Computed values

When ScTaO4 (Pmn21) is calculated with mTASK (remark: doubtful), the reciprocal of the direction-averaged inverse hole effective mass is 4.599 m₀.
We ran TASK on Sn substituting for Al (site 3 of 4) in GaAl2N2P (P1) (1 in 8) and found that its computed energy gap between occupied and unoccupied states is 0.000 eV.
We ran vdW-DF-cx on a neutral Li interstitial defect (Liᵢ) in CsVS₂O₈ (P3̄) (36-atom cell) and found that its net spin magnetisation per cell is 7 μB and its maximum spin magnetic moment on a single atom is 2.131 μB.
When Mg₄Rh₃Cu (I4/mmm) is calculated with PBEsol (remark: without LO-TO splitting), the highest phonon wavenumber at q = 0 (without LO–TO splitting) is 339 1/cm.